Computed values

r2SCAN+rVV10 gives Ca2Sn2Bi in #127 a bare conduction-electron plasma energy E_p of 3.66 eV, a minimum unscreened plasma energy over polarizations of 3.43 eV, a ħω of the lowest plasmon of 12.99 eV, a LSPR quality factor −ε′/ε″ (λ = 633 nm) of 0.48, a fraction of incident sunlight absorbed by an opaque specimen of 43 % and a visible light transmittance of a 10 nm film of 26 %. r2SCAN+rVV10 predicts that SrRhBi2 in #129 has a bare conduction-electron plasma energy E_p of 5.53 eV, a minimum unscreened plasma energy over polarizations of 1.16 eV, a ħω of the lowest plasmon of 11.42 eV, a LSPR quality factor −ε′/ε″ (λ = 633 nm) of 0.50, a fraction of incident sunlight absorbed by an opaque specimen of 38 % and a visible light transmittance of a 10 nm film of 40 %. r²SCAN gives FeAl5 in Pmma a bare conduction-electron plasma energy E_p of 3.60 eV, a minimum unscreened plasma energy over polarizations of 2.64 eV, a ħω of the lowest plasmon of 17.32 eV, a fraction of incident sunlight absorbed by an opaque specimen of 36 %, a visible light transmittance of a 10 nm film of 10 % and a hyperbolic bandwidth of 0.00 eV. r²SCAN gives Mg8AgIn2 in #123 a bare conduction-electron plasma energy E_p of 6.44 eV, a minimum unscreened plasma energy over polarizations of 6.08 eV, a ħω of the lowest plasmon of 10.82 eV, a LSPR quality factor −ε′/ε″ (λ = 633 nm) of 1.6, a fraction of incident sunlight absorbed by an opaque specimen of 17 % and a visible light transmittance of a 10 nm film of 18 %.